1. cubic AlAs, uniaxially strained by -1.6% along [001]: GFN1-xTB (tight binding) energy relative to the unstrained cell 0.797 meV/atom, uniaxial stress, positive in tension -0.673 GPa
2. GaBAsSb in No. 160, +0.8% biaxial strain parallel to (0001): DFT (LDA) energy relative to the unstrained cell 1.608 meV/atom, mean in-plane stress, positive in tension 1.608 GPa
3. rock-salt LaSe in Fm-3m, +1% biaxial strain in the (001) plane: PET-OMat-S (machine-learned potential) energy relative to the unstrained cell 3.115 meV/atom, mean in-plane stress, positive in tension 1.699 GPa
4. SnGeO4 in I-4m2, -4.5% biaxial strain in the (100) plane, other dimensions held: DFT (PBEsol) energy relative to the unstrained cell 68.27 meV/atom, mean in-plane stress, positive in tension -21.78 GPa
5. gamma TiAl, -3% biaxial strain parallel to (001): EAM (force field) energy relative to the unstrained cell 19.23 meV/atom, mean in-plane stress, positive in tension -6.443 GPa
6. BN in No. 42, (010) in-plane biaxial strain of +3%, no out-of-plane cell relaxation: rev-vdW-DF2 energy relative to the unstrained cell 49.66 meV/atom, mean in-plane stress, positive in tension 27.67 GPa
7. MgZnO₂ in No. 156, +0.75% biaxial strain parallel to (0001): MACE-MPA-0 (machine-learned potential) energy relative to the unstrained cell 0.866 meV/atom, mean in-plane stress, positive in tension 1.486 GPa
8. fluorite-type SrCl₂ in No. 225, +3% biaxial strain parallel to (001): PET-OMat-S (machine-learned potential) energy relative to the unstrained cell 11.66 meV/atom, mean in-plane stress, positive in tension 2.027 GPa
9. Ge₅Si in No. 156, (112̄0) in-plane biaxial strain of +2.25%, no out-of-plane cell relaxation: Tersoff (force field) energy relative to the unstrained cell 13.20 meV/atom, mean in-plane stress, positive in tension 4.031 GPa
10. InGaN₂ in No. 160, ε = +3% along [0001], all other strain components zero: MACE-MPA-0 (machine-learned potential) energy relative to the unstrained cell 10.31 meV/atom, uniaxial stress, positive in tension 7.912 GPa
11. zinc-blende GaAs, +2.4% biaxial strain parallel to (001): PET-MAD-S 1.6 (machine-learned potential) energy relative to the unstrained cell 8.002 meV/atom, mean in-plane stress, positive in tension 2.325 GPa
12. fluorite-type PtAl2 in Fm-3m, +4.5% biaxial strain in the (110) plane, other dimensions held: PET-OMAD-S (machine-learned potential) energy relative to the unstrained cell 54.12 meV/atom, mean in-plane stress, positive in tension 10.02 GPa